Computed values

Crystal & Space group & System & Theory & Remark & Result \\
\hline
Al3Ir & P6_3/mmc & antisite mixing between the sublattices, long-range atomic order 0.75, ordered limit 1, random limit 0 & DFT-PBEsol & the perfect host distorts too; the lattice partly rebuilt itself on relaxing & typical distance from Ir to the nearest Ir 3.30 Å; typical distance from Ir to the nearest Al 2.45 Å; typical distance from Al to the nearest Al 2.67 Å \\
IrSi & Pnma & randomly placed Si atoms on Ir sites, 6.0 per 100 lattice sites, or 12% of the Ir sites & DFT-PBEsol & a cell changed shape, which a film might not allow & typical distance from Ir to the nearest Ir 2.79 Å; typical distance from Ir to the nearest Si 2.37 Å; typical distance from Si to the nearest Si 2.66 Å \\